gas-phase dissociative ionization e⁻ + nPrNH2 → C2H5 + CH2NH2⁺ + 2 e⁻, parent molecule: propylamine / ωB97M-V//ωB97X-D3(BJ) / thermodynamic threshold energy at 0 K 9.64 eV
gas-phase dissociative ionization e⁻ + GeMe3(OiPr) → GeMe3 + OiPr⁺ (rearranged) + 2 e⁻ / r2SCAN-D4//ωB97X-D3(BJ) (remark: not checked against measurements) / thermodynamic threshold energy at 0 K 9.50 eV
reaction IrF4(g) + e⁻ → IrF3⁻(g) + F(g) / B2GP-PLYP-D3(BJ)//ωB97X-D3(BJ) (remark: not checked against measurements; a ground state's spin is unsure) / thermodynamic threshold energy at 0 K 0.85 eV
reaction NbO2Br(g) + e⁻ → NbO2⁺(g) + Br(g) + 2e⁻ / PBE0-D3(BJ)//ωB97X-D3(BJ) (remark: not checked against measurements) / thermodynamic threshold energy at 0 K 11.94 eV
gas-phase dissociative ionization e⁻ + W(tBu)Cl5 → WCl5⁺ + tBu + 2 e⁻ / B2GP-PLYP-D3(BJ)//ωB97X-D3(BJ) (remark: not checked against measurements) / thermodynamic threshold energy at 0 K 9.28 eV
gas-phase ion-pair formation e⁻ + La(OMe)3 → La(OMe)2⁺ + OCH3⁻ + e⁻ / PBE0-D3(BJ)//ωB97X-D3(BJ) (remark: not checked against measurements) / thermodynamic threshold energy at 0 K 7.83 eV
reaction NbOF2(g) + e⁻ → NbF2⁻(g) + O(g) / ωB97M-V//ωB97X-D3(BJ) (remark: not checked against measurements) / thermodynamic threshold energy at 0 K 6.02 eV
gas-phase dissociative electron attachment e⁻ + AlCl2(SMe) → AlCl(SMe)⁻ + Cl / r2SCAN-D4//ωB97X-D3(BJ) (remark: not checked against measurements) / thermodynamic threshold energy at 0 K 3.05 eV